crystal, symmetry, method, remark, formation energy [eV/atom], measured
ZrRu4Ge3, Im-3m, r2SCAN+D3(BJ), -, -0.43, -
TiW3, Pmm2, DFT-HSE06, -, 0.11, -
ordered Hf0.5Zr0.5STe, P-3m1, DFT (LDA), -, -1.30, -
NaKSe, R-3m, SCAN, doubtful: it includes the strain energy of another functional's geometry, -0.81, -
Fe2P-type Pt2Ge, P-62m, r2SCAN+rVV10, doubtful: it includes the strain energy of another functional's geometry, -0.37, -
HfLaAs, P4/nmm, DFT-PBEsol, -, -0.94, -
Zn2Ca, Imma, DFT-HSE06, doubtful: it includes the strain energy of another functional's geometry, -0.25, "formation enthalpy = -22.5 kcal/mol, or -0.325 eV/atom (298 K)"
WSc2N4, Fddd, DFT-HSE06, -, -1.20, -
ordered Cd0.75Zn0.25Te, Pmm2, rSCAN, doubtful: it includes the strain energy of another functional's geometry, -0.55, -
CdTlFBr2, P2_1/m, vdW-DF3-opt1, -, -1.42, -
ScCu3In2O6, P-3m1, rev-vdW-DF2, doubtful: it includes the strain energy of another functional's geometry, -1.70, -
ordered In0.75Al0.25As0.5Sb0.5, Fmm2, DFT (LDA), -, -0.17, -